Computed values

## LiMnO4 [Cmcm, #63], neutral interstitial Li (Li_i), supercell of 48 atoms
HSE results
theoretical width of the largest electronic gap close to EF: 2.525 eV
theoretical E_gap (HOMO-LUMO): 0.000 eV

## CsInBr3 [P-1, #2]
rMGGAC results
theoretical width of the largest electronic gap close to EF: 3.518 eV
theoretical E_gap (HOMO-LUMO): 3.518 eV

## In4Ga2P3As3 [Pm, #6], Zn dopant on a Ga site (ZnGa) (next to 1 As and 3 P), on 1 of 4 sublattice sites
N12 results
theoretical width of the largest electronic gap close to EF: 0.414 eV
theoretical E_gap (HOMO-LUMO): 0.000 eV

## Sr3SSe2 [Immm, #71], neutral missing S atom (VS), supercell of 30 atoms
r²SCAN results
theoretical width of the largest electronic gap close to EF: 2.131 eV
theoretical E_gap (HOMO-LUMO): 0.357 eV